Computed values

[r2SCAN shifted to the HSE06 gap] orthorhombic NbSr₂RbO₅ (space group Immm): RI at 589 nm (along a) = 1.96, index of refraction along b at a wavelength of 589 nm = 1.96, nc(589 nm) = 2.04
[r2SCAN+rVV10] tetragonal Cu₂BaSb₃ (space group I4/mmm): Fermi-level DOS projected onto Ba 5d orbitals (per eV per Ba atom) = 0.12, Fermi-level DOS projected onto Cu 3d orbitals (per eV per Cu atom) = 0.074, Fermi-level DOS projected onto Sb 5s orbitals (per eV per Sb atom) = 0.029, Fermi-level DOS projected onto Sb 5p orbitals (per eV per Sb atom) = 0.32